Computed values

Within r2SCAN-D4//PBE0-D3(BJ), the gas-phase reaction SiBr3CH3 → SiBr2CH2 + HBr is found to have an enthalpy of reaction at 298 K of 327.9 kJ/mol.

the gas-phase reaction BH2N(CH3)2 → BH2NCH3 + CH3 was studied in PBE0-D3(BJ) (remark: not checked against measurements), where its enthalpy of reaction at 298 K equals 357.8 kJ/mol and its ΔS$_{reaction}$ (T = 298 K, P = 1 bar) equals 193 J/(mol K).

Within CCSD(T)//ωB97X-D3(BJ), the gas-phase reaction MoO2Br2 + SiH(NH2)3 → MoH(O)2Br + SiBr(NH2)3 (second reactant: a molecular model of a hydride on nitride; surface modeled: silicon nitride) (remark: not checked against measurements) is found to have a ΔH$_{rxn}$ at 298 K of 28.4 kJ/mol.

the gas-phase reaction ZrMe4 + HF → ZrMe3F + CH4 was studied in r2SCAN-D4//PBE0-D3(BJ) (remark: not checked against measurements), where its enthalpy of reaction at 298 K equals -241.6 kJ/mol.

the gas-phase reaction In(OEt)3 → In(OH)(OEt)2 + C2H4 was studied in PBE0-D3(BJ) (remark: not checked against measurements), where its enthalpy of reaction at 298 K equals 65.9 kJ/mol and its entropy of reaction, ΔS$_{rxn}$ (T = 298 K, P = 1 bar) equals 164 J/(mol K).

the gas-phase reaction Ru(CH2CHCHCH2)(CO)3 → Ru(CO)3 + CH2CHCHCH2 was studied in optB88-vdW//PBE0-D3(BJ) (remark: not checked against measurements), where its enthalpy of reaction at 298 K equals 247.1 kJ/mol.

Within ωB97M-V//PBE0-D3(BJ), the gas-phase reaction SiMe(OMe)3 + HF → SiF(OMe)3 + CH4 is found to have an enthalpy of reaction at 298 K of -149.5 kJ/mol, a Δ$_{r}$G (298 K, 1 bar) of -145 kJ/mol, a Δ$_{r}$G (500 K, 1 bar) of -142 kJ/mol and a Δ$_{r}$G (700 K, 1 bar) of -138 kJ/mol.

MoO$_{2}$Br$_{2}$ + SiHCl$_{3}$ → MoO$_{2}$(SiCl$_{3}$)Br + HBr (silylation, gas phase) was studied in PW6B95-D3(BJ)//ωB97X-D3(BJ) (remark: not checked against measurements; a species has a lower, rearranged form), where its ΔH$_{rxn}$ at 298 K equals 118.9 kJ/mol.

the gas-phase reaction SiH2Cl2 + H2O → SiHCl2(OH) + H2 was studied in CCSD(T)//PBE0-D3(BJ), where its enthalpy of reaction at 298 K equals -99.7 kJ/mol.

the gas-phase reaction Zr(N(CH3)2)3Cp → ZrH(N(CH3)2)2Cp + CH3NCH2 was studied in PBE0-D3(BJ) (remark: not checked against measurements), where its enthalpy of reaction at 298 K equals 188.0 kJ/mol and its ΔS$_{reaction}$ (T = 298 K, P = 1 bar) equals 169 J/(mol K).

Within ωB97M-V//PBE0-D3(BJ), the gas-phase reaction Al(C2H5)2(dmap) → Al(C2H5)(dmap) + C2H5 (dmap: 1-dimethylamino-2-propoxide) (remark: not checked against measurements) is found to have an enthalpy of reaction at 298 K of 351.9 kJ/mol.

the gas-phase reaction CH3CHCHCCH → CH3CCCCH + H2 was studied in RPBE//PBE0-D3(BJ) (remark: not checked against measurements), where its enthalpy of reaction at 298 K equals 135.8 kJ/mol.

Within CCSD(T)//ωB97X-D3(BJ), CrO$_{2}$Cl$_{2}$ + Si$_{2}$H$_{6}$ → CrO$_{2}$(SiH$_{3}$)Cl + SiH$_{3}$Cl (silylation, gas phase) (remark: not checked against measurements; a large T1 diagnostic; a species has a lower, rearranged form) is found to have a ΔH$_{rxn}$ at 298 K of -60.1 kJ/mol.

the gas-phase reaction Hf(N(CH3)2)3Cp → HfH(N(CH3)2)2Cp + CH3NCH2 was studied in ωB97M-V//PBE0-D3(BJ) (remark: not checked against measurements), where its enthalpy of reaction at 298 K equals 178.1 kJ/mol.

the gas-phase ligand exchange SiHCl3 + TiCl4 → SiCl4 + TiHCl3 was studied in CCSD(T)//ωB97X-D3(BJ) (remark: not checked against measurements), where its ΔH$_{rxn}$ at 298 K equals 88.1 kJ/mol.

Within r2SCAN-D4//PBE0-D3(BJ), the gas-phase reaction SiHMe3 + NH3 → SiMe3(NH2) + H2 is found to have an enthalpy of reaction at 298 K of -47.1 kJ/mol.

the gas-phase reaction WBr6 + H2O → WBr5(OH) + HBr was studied in CCSD(T)//PBE0-D3(BJ) (remark: not checked against measurements), where its enthalpy of reaction at 298 K equals -8.0 kJ/mol.

Within PBE0-D3(BJ)//ωB97X-D3(BJ), the gas-phase reaction RuCp2 + Si(CH3)(OSiH3)3 → Ru(CH3)Cp + Si(OSiH3)3(cyclo[CHCHCHCHCH]) (second reactant: a molecular model of a methyl; surface modeled: a low-k organosilicate) (remark: not checked against measurements) is found to have a ΔH$_{rxn}$ at 298 K of 360.3 kJ/mol.

Within PBE0-D3(BJ), the gas-phase reaction Ta(N(CH3)2)5 → Ta(N(CH3)2)4 + N(CH3)2 (remark: not checked against measurements) is found to have an enthalpy of reaction at 298 K of 266.2 kJ/mol and a ΔS$_{reaction}$ (T = 298 K, P = 1 bar) of 228 J/(mol K).

the gas-phase reaction Hacac → CH3CCC(CH3)O + H2O (Hacac: acetylacetone (enol)) was studied in ωB97M-V//PBE0-D3(BJ) (remark: not checked against measurements), where its enthalpy of reaction at 298 K equals 183.9 kJ/mol.

the gas-phase reaction Co(Me-amd)2 → Co + CH3NC(CH3)N(CH3)N(CH3)C(CH3)NCH3 (Me-amd: N,N'-dimethylacetamidinate) was studied in r2SCAN+rVV10//PBE0-D3(BJ) (remark: not checked against measurements; a ground state's spin is unsure), where its enthalpy of reaction at 298 K equals 473.5 kJ/mol.

the gas-phase reaction AlH2(CH3O) → AlH(CH3O) + H was studied in ωB97M-V//PBE0-D3(BJ) (remark: not checked against measurements), where its enthalpy of reaction at 298 K equals 359.8 kJ/mol.

Within ωB97M-V//ωB97X-D3(BJ), the vapor-phase conversion of Ni(CO)$_{3}$ into NiHCl(CO)$_{3}$ via HCl oxidative addition (remark: this method missed its lab check on transition metals' reaction enthalpies) is found to have a ΔH$_{rxn}$ at 298 K of 14.6 kJ/mol, a reaction free energy ΔG at 100 °C and 1 bar of 65.7 kJ/mol, a reaction free energy ΔG at 200 °C and 1 bar of 79.8 kJ/mol, a reaction free energy ΔG at 300 °C and 1 bar of 93.8 kJ/mol and a reaction free energy ΔG at 400 °C and 1 bar of 107.8 kJ/mol.

Within r2SCAN-D4//PBE0-D3(BJ), the gas-phase reaction Rh(CH2CHCH2)(CO)2 → Rh(CO)2 + CH2CHCH2 (remark: not checked against measurements) is found to have an enthalpy of reaction at 298 K of 308.8 kJ/mol.

the reaction of SiH$_{3}$CH$_{3}$ with HCl to form SiH$_{3}$Cl and CH$_{4}$ in the gas phase was studied in CCSD(T)//ωB97X-D3(BJ), where its ΔH$_{rxn}$ at 298 K equals -90.5 kJ/mol.

Within CCSD(T)//PBE0-D3(BJ), the gas-phase reaction W(NtBu)2Et2 → W(NtBu)2HEt + C2H4 (remark: not checked against measurements) is found to have an enthalpy of reaction at 298 K of 110.5 kJ/mol.

Within PBE0-D3(BJ), the gas-phase reaction SiH3N(C(CH3)(NCH3))(CH3) → HMe-amd + SiH2 (HMe-amd: N,N'-dimethylacetamidine) (remark: not checked against measurements) is found to have an enthalpy of reaction at 298 K of 282.4 kJ/mol and a ΔS$_{reaction}$ (T = 298 K, P = 1 bar) of 158 J/(mol K).

Within ωB97M-V//ωB97X-D3(BJ), the gas-phase ligand-exchange reaction RhF$_{6}$ + AlH(CH$_{3}$)$_{2}$ → RhHF$_{5}$ + Al(CH$_{3}$)$_{2}$F (remark: not checked against measurements; a species has a lower, rearranged form) is found to have a ΔH$_{rxn}$ at 298 K of -269.1 kJ/mol, a reaction free energy ΔG at 100 °C and 1 bar of -285.6 kJ/mol, a reaction free energy ΔG at 200 °C and 1 bar of -289.6 kJ/mol, a reaction free energy ΔG at 300 °C and 1 bar of -293.5 kJ/mol and a reaction free energy ΔG at 400 °C and 1 bar of -297.4 kJ/mol.

the gas-phase reaction H2O + SiCl(OSiH3)3 → HCl + Si(OH)(OSiH3)3 (second reactant: a molecular model of a chloride; surface modeled: silica) was studied in r2SCAN-D4//ωB97X-D3(BJ) (remark: not checked against measurements), where its ΔH$_{rxn}$ at 298 K equals -13.7 kJ/mol.

the gas-phase reaction Mo(NtBu)2H(NMe2) → Mo(NtBu)2 + HNMe2 was studied in ωB97M(2)//PBE0-D3(BJ) (remark: not checked against measurements; a ground state's spin is unsure), where its enthalpy of reaction at 298 K equals 283.1 kJ/mol.

Within ωB97M(2)//PBE0-D3(BJ), the gas-phase reaction TaF4(NMe2) → TaHF4 + MeN=CH2 (remark: not checked against measurements) is found to have an enthalpy of reaction at 298 K of 221.2 kJ/mol.

Within ωB97M-V//PBE0-D3(BJ), the gas-phase reaction V(NEt2)4 + NH3 → V(NH2)(NEt2)3 + HNEt2 (remark: not checked against measurements) is found to have an enthalpy of reaction at 298 K of 11.4 kJ/mol, a Δ$_{r}$G (298 K, 1 bar) of -2 kJ/mol, a Δ$_{r}$G (500 K, 1 bar) of -13 kJ/mol and a Δ$_{r}$G (700 K, 1 bar) of -24 kJ/mol.